At the r2SCAN level, MnPt$_{4}$Zn$_{5}$ [Pmma] shows a field gradient Vzz (Mn) of -3.76 ×10²¹ V/m², a field gradient's asymmetry (Mn) of 0.37, a quadrupole coupling size (Mn) of 30.0 MHz and a highest NQR line (Mn) of 8.78 MHz. At the r2SCAN level, Zr8Sb [I4/mmm] shows a resistivity times mean free path along worst axis of 17.9 ×10⁻¹⁶ Ω m².